Computed values

Compound  Symmetry  Case  Method  Result
scheelite-type strontium molybdate(VI)  No. 88  substitutional Ta on the Mo site (Ta_Mo), site fraction 1/4  DD-r2SCANH  cell spin magnetic moment 1 Bohr magnetons
Li2O  Fm-3m  Ir substituting for Li, 1 in 32  vdW-DF-cx  cell spin magnetic moment 2 Bohr magnetons; largest local spin magnetic moment μ_spin 1.306 Bohr magnetons